Simulation summary

Crystal & Symmetry & Case & Functional & Remark & Result & experiment \\
\hline
tungsten(VI) oxide & Cc & - & r²SCAN & - & formation energy per atom -2.32 eV per atom & WO3 (P21/c): formation enthalpy -201.45 kcal/mol, or -2.1839 eV/atom (298 K, yellow form) \\
intermetallic MgSc3Fe8 & R3m & neutral V_Sc (next to 12 Fe and 4 Sc), 36-atom cell & r²SCAN & - & average outward displacement of the defect's nearest neighbors 0.002 Å; largest atomic shift in the host crystal 0.154 Å & - \\
palladium selenide (Pd3Se8) & R-3 & neutral H_i, 44-atom cell, from the pure elements & r²SCAN+rVV10 & doubtful: it includes the strain energy of another functional's geometry & formation enthalpy 0.73 eV & - \\
ThOHCl & R-3m & sheet, 2 layers & r²SCAN+D3(BJ) & - & ionisation energy 8.12 eV & - \\
Ga7N3As4 & R3 & - & GGA-PBEsol & - & mean atomic volume 16.9 Å3/atom & - \\
BiSbS3 & C2/m & - & N12-SX & - & computed smallest direct gap 1.776 eV & - \\
MgO & Ibam & N substituting for O (site 1 of 3), 1 in 24 & DD-RSH-CAM & - & computed ε(lowest unoccupied) − ε(highest occupied) 5.330 eV; cell spin magnetic moment 1 μB; largest single-site spin moment (m_max) 0.571 μB & - \\
CaAgAuSiS4 & C2 & - & SCAN+rVV10 & - & effective mass of electrons 0.32 mₑ & - \\
Ta4Al2CN & P-3m1 & neutral N_i, 32-atom cell, from the pure elements & MACE-MPA-0 (machine-learned potential) & - & formation enthalpy -1.93 eV & - \\
SnGe6Si & Cm & Sb_Ge (site 4 of 12), 1 in 36 & GGA-PBEsol & - & energy of substitution 0.75 eV & - \\
calcium copper germanide (Ca2Cu3Ge) & P63/mmc & neutral V_Ca, 36-atom cell & DFT-LDA & - & density of states within about 0.4 eV of the Fermi energy 0.378 states/eV per atom & - \\
Mg2CrFeAl2O8 & Imm2 & - & HSE & not the ground state & net magnetization 0.57 μ_B/atom & - \\
europium dicarbide & I4/mmm & (100) surface, 3.8 Å film & HISS & doubtful & CBM depth below vacuum 3.49 eV & - \\
famatinite (Cu3SbS4) & - & N_S, 6.25% N & GGA-PBEsol & - & density of states within about 0.4 eV of the Fermi energy 0.361 states/eV per atom & - \\
Pb4SnSe2Te3 & Cm & (010) surface, 4.4 Å film & r²SCAN & - & ionisation energy 4.90 eV & - \\
yttrium nickel silicide (YNi11Si) & C2/m & neutral N_i, 26-atom cell & GGA-PBEsol & - & largest atomic shift in the host crystal 0.068 Å & - \\